DFT (PBEsol) predicts that the band of the bend of OH bonded to Si (the lower in wavenumber of 2 such; 2 modes per cell) at the reacting site before the step Ta-O-H* + HfCl4 → Ta-O-HfCl3* + HCl (earlier: TaCl5 binds at O-H and loses Cl as HCl, then H2O replaces the grafted group's Cl with OH, releasing HCl (four times)) on hydroxylated α-cristobalite SiO$_{2}$(101) (single silanols, 4.9 OH/nm²) (1.6 nm² surface cell) (remark: not checked against measurements; rough, from few k-points) has an in-plane infrared intensity I$_{x}$ + I$_{y}$ per cell of 210 km/mol.